Computed values

BePb4S3Se2 in I4/mmm by PBEsol => heat of formation -0.44 eV atom⁻¹
KBa$_{2}$BiO$_{5}$ in Immm by SG4 => theoretical minimum direct band gap 1.559 eV
Ti$_{3}$CrTe$_{6}$ in R-3 by PBEsol (remark: without LO-TO splitting) => top zone-centre optical mode 279 cm⁻¹
FeTi$_{2}$Ga$_{2}$ in P4/mbm, +3% isotropic strain within the (001) plane by PBEsol => mean atomic volume 15.0 Å³ per atom